Computed values

monoclinic Hf₃MoS₄Te₂Se₂ [No. 8] / MS1 (remark: doubtful: it includes the strain energy of another functional's geometry) / formation energy referenced to the Imm2 phases of Hf₂S₂TeSe and Mo₂S₂TeSe: 107.6 meV atom⁻¹